First-principles data

When As on Cd's site in wurtzite CdSe in P63mc (in the growth that favours it most, with chemical potentials relative to the elements of 0 eV for As and -1.22 eV for Cd) is calculated with r²SCAN+rVV10 with HSE06 band edges (remark: the defect may not keep this charge in a larger cell; an unsure finite-size correction; not checked against measurements), the defect formation energy at the valence band maximum (q = +3) is 0.47 eV. We ran r²SCAN+rVV10 with HSE06 band edges on a Zn-for-Mo substitution in molybdenite (MoS2) in P63/mmc (in the growth that favours it most, with chemical potentials relative to the elements of -1.95 eV for Zn and -2.97 eV for Mo) (remark: not checked against measurements) and found that its defect formation energy at the valence band maximum (q = 0) is 4.26 eV, its defect formation energy at the valence band maximum (q = -1) is 4.65 eV, its defect formation energy at the valence band maximum (q = -2) is 5.70 eV and its defect formation energy at mid-gap is 3.91 eV. We ran r²SCAN with HSE06 band edges + a hydrogenic model with r²SCAN's band mass on Hf on Cd's site in zinc-blende CdS in F-43m (in the growth that favours it most, with chemical potentials relative to the elements of -2.18 eV for Hf and 0 eV for Cd) (remark: not checked against measurements) and found that its defect formation energy at the valence band maximum (q = +1) is -0.18 eV and its defect formation energy at the valence band maximum (q = 0) is 1.90 eV. We ran HSE06 on a Cr-for-Al substitution in monoclinic GaAl7N8 in Cm (an ordered alloy, on the 4b site with 4 N neighbours at a mean 1.89 Å, with the pure elements as reservoirs) (remark: a hybrid suits this metal reservoir poorly; not checked against measurements) and found that its defect formation energy at the valence band maximum (q = -2) is 11.75 eV. We ran r²SCAN with HSE06 band edges on a Sc-for-Si substitution in α-Si3N4 (on the 6c site with 4 N neighbours at a mean 1.74 Å, in the growth that favours it most, with chemical potentials relative to the elements of -3.33 eV for Sc and -1.6 eV for Si) (remark: not converged with the cell's size; not checked against measurements) and found that its defect formation energy at the valence band maximum (q = +1) is 2.90 eV, its defect formation energy at the valence band maximum (q = -1) is 4.71 eV and its defect formation energy at mid-gap is 1.65 eV. We ran r²SCAN with HSE06 band edges on the F interstitial in monoclinic Ga2O3 (in the growth that favours it most, with chemical potentials relative to the elements of -2.69 eV for F) (remark: a lower state may be missing; not checked against measurements) and found that its defect formation energy at the valence band maximum (q = 0) is 3.44 eV, its defect formation energy at the valence band maximum (q = -1) is 4.97 eV and its defect formation energy at mid-gap is 2.88 eV. When a Hf-for-Al substitution in cubic In3AlAs4 in P-43m (an ordered alloy, in the growth that favours it most, with chemical potentials relative to the elements of -1.63 eV for Hf and -0.49 eV for Al) is calculated with r²SCAN+rVV10 with HSE06 band edges + a hydrogenic model with r²SCAN's band mass (remark: not checked against measurements), the defect formation energy at the valence band maximum (q = 0) is 1.77 eV. We ran r²SCAN with HSE06 band edges on an Ir-for-Al substitution in monoclinic InAl7N8 in Cm (an ordered alloy, on the 4b site with 4 N neighbours at a mean 1.90 Å, with chemical potentials relative to the elements of -1.17 eV for Ir and -3.06 eV for Al) (remark: an unsure finite-size correction; not checked against measurements) and found that its defect formation energy at the valence band maximum (q = +4) is 2.71 eV, its defect formation energy at the valence band maximum (q = +3) is 1.97 eV, its defect formation energy at the valence band maximum (q = -3) is 17.29 eV and its defect formation energy at the valence band maximum (q = -4) is 22.18 eV. We ran r²SCAN with HSE06 band edges on the N interstitial in CuAu-ordered GaAlAs2 in P-4m2 (an ordered alloy, in the growth that favours it most, with chemical potentials relative to the elements of -2.01 eV for N) (remark: a lower state may be missing; not checked against measurements) and found that its defect formation energy at the valence band maximum (q = +1) is 3.66 eV, its defect formation energy at the valence band maximum (q = 0) is 3.78 eV, its defect formation energy at the valence band maximum (q = -1) is 4.73 eV, its defect formation energy at the valence band maximum (q = -3) is 8.80 eV and its defect formation energy at mid-gap is 3.78 eV. We ran r²SCAN with HSE06 band edges on the F interstitial in monoclinic B4C in Cm (in the growth that favours it most, with chemical potentials relative to the elements of -3.95 eV for F) (remark: a lower state may be missing; not checked against measurements) and found that its defect formation energy at the valence band maximum (q = +1) is 2.31 eV, its defect formation energy at the valence band maximum (q = -1) is 8.24 eV and its defect formation energy at mid-gap is 4.21 eV. We ran r²SCAN+rVV10 with HSE06 band edges on a N-for-O substitution in tetragonal SnO (in the growth that favours it most, with chemical potentials relative to the elements of -1.03 eV for N and -2.93 eV for O) (remark: an unsure finite-size correction; not checked against measurements) and found that its defect formation energy at the valence band maximum (q = -1) is 1.51 eV and its defect formation energy at mid-gap is 1.38 eV. We ran r²SCAN with HSE06 band edges on a Hf-for-Ge substitution in alpha-quartz GeO2 (in the growth that favours it most, with chemical potentials relative to the elements of -6.41 eV for Hf and 0 eV for Ge) (remark: not checked against measurements) and found that its defect formation energy at the valence band maximum (q = 0) is 1.56 eV and its defect formation energy at mid-gap is 1.56 eV. We ran r²SCAN with HSE06 band edges on Ge on Ta's site in Ta3N5 in Cmcm (on the 8f site with 6 N neighbours at a mean 2.09 Å, with chemical potentials relative to the elements of 0 eV for Ge and -1.68 eV for Ta) (remark: the defect may not keep this charge in a larger cell; not checked against measurements) and found that its defect formation energy at the valence band maximum (q = -3) is 10.09 eV. When the K interstitial in monoclinic HfO2 (in the growth that favours it most, with chemical potentials relative to the elements of 0 eV for K) is calculated with r²SCAN with HSE06 band edges (remark: a lower state may be missing; not checked against measurements), the defect formation energy at the valence band maximum (q = +1) is 1.56 eV and the defect formation energy at mid-gap is 4.40 eV. When the Cu interstitial in MgO (in the growth that favours it most, with chemical potentials relative to the elements of 0 eV for Cu) is calculated with r²SCAN with HSE06 band edges (remark: a lower state may be missing; not converged with the cell's size; an unsure finite-size correction; not checked against measurements), the defect formation energy at the valence band maximum (q = +3) is 2.70 eV. When the Ar interstitial in rutile (TiO2) (in the growth that favours it most, with chemical potentials relative to the elements of 0 eV for Ar) is calculated with r²SCAN with HSE06 band edges (remark: a lower state may be missing; the guest may have taken a host atom's site; not checked against measurements), the defect formation energy at the valence band maximum (q = +2) is 3.48 eV and the defect formation energy at mid-gap is 6.85 eV. We ran r²SCAN with HSE06 band edges on vanadium at a substitutional site in cubic C in Fd-3m (in the growth that favours it most, with chemical potentials relative to the elements of -1.31 eV for V and 0.12 eV for C) (remark: not converged with the cell's size; not checked against measurements) and found that its defect formation energy at the valence band maximum (q = +1) is 8.43 eV, its defect formation energy at the valence band maximum (q = 0) is 9.99 eV, its defect formation energy at the valence band maximum (q = -1) is 13.08 eV and its defect formation energy at mid-gap is 9.99 eV. When the P interstitial in B-Nb2O5 in C2/c (with the pure elements as reservoirs) is calculated with HSE06 (remark: a lower state may be missing; not checked against measurements), the defect formation energy at the valence band maximum (q = +4) is -11.68 eV and the defect formation energy at the valence band maximum (q = +2) is -4.21 eV. We ran HSE06 on the Ta interstitial in c-BN (with the pure elements as reservoirs) (remark: a lower state may be missing; a hybrid suits this metal reservoir poorly; not checked against measurements) and found that its defect formation energy at the valence band maximum (q = +3) is 12.76 eV. When a Bi-for-Al substitution in AlAs (in the growth that favours it most, with chemical potentials relative to the elements of -0.05 eV for Bi and -1.25 eV for Al) is calculated with r²SCAN with HSE06 band edges (remark: not checked against measurements), the defect formation energy at the valence band maximum (q = +2) is 0.02 eV, the defect formation energy at the valence band maximum (q = +1) is 0.49 eV, the defect formation energy at the valence band maximum (q = 0) is 1.56 eV, the defect formation energy at the valence band maximum (q = -1) is 3.97 eV, the defect formation energy at the valence band maximum (q = -2) is 6.59 eV and the defect formation energy at mid-gap is 1.53 eV. We ran r²SCAN with HSE06 band edges + a hydrogenic model with r²SCAN's band mass on Ga at a substitutional site in Ge (in the growth that favours it most, with chemical potentials relative to the elements of 0 eV for Ga and 0 eV for Ge) (remark: an unsure finite-size correction; not checked against measurements) and found that its defect formation energy at the valence band maximum (q = 0) is 0.17 eV. We ran r²SCAN+rVV10 with HSE06 band edges on the Au interstitial in InAs (in the growth that favours it most, with chemical potentials relative to the elements of 0 eV for Au) (remark: a lower state may be missing; not checked against measurements) and found that its defect formation energy at the valence band maximum (q = +1) is 1.07 eV and its defect formation energy at mid-gap is 1.28 eV. When interstitial Co in wurtzite BeO in P63mc (with the pure elements as reservoirs) is calculated with HSE06 (remark: a lower state may be missing; a hybrid suits this metal reservoir poorly; not checked against measurements), the defect formation energy at the valence band maximum (q = -2) is 25.04 eV and the defect formation energy at the valence band maximum (q = -3) is 33.88 eV. We ran r²SCAN with HSE06 band edges on a Cd-for-Si substitution in 3C-SiC in F-43m (in the growth that favours it most, with chemical potentials relative to the elements of 0 eV for Cd and -0.59 eV for Si) (remark: not converged with the cell's size; not checked against measurements) and found that its defect formation energy at the valence band maximum (q = 0) is 5.61 eV, its defect formation energy at the valence band maximum (q = -1) is 6.87 eV, its defect formation energy at the valence band maximum (q = -2) is 8.57 eV and its defect formation energy at mid-gap is 5.61 eV.